We ran ωB97X-D3(BJ) on gaseous Mg(EtCp)(OH)⁻ (doublet, anion of: (ethylcyclopentadienyl)(hydroxo)magnesium) (remark: the ion is at best metastable) and found that its shortest central atom–ligand distance d(Mg–C) is 2.422 Å, its longest Mg–C distance from the central atom to a ligand is 2.458 Å, its d(Mg–O) is 1.886 Å and its EtCp-Mg-O angle is 126 degrees.